Calculated properties

1. tetragonal Ru2RhAl3 [P4/mmm, No. 123], (110) slab, slab thickness = 6.3 Å: HISS+SOC workfunction 4.88 eV
2. MgMnAu2 [P4/mmm], (110) surface, 11.3 Å film: hybrid DFT (HSE06) workfunction 4.23 eV